With r2SCAN meta-GGA, we obtain for spinel SnGe2N4 a lattice parameter a of 8.508 Å.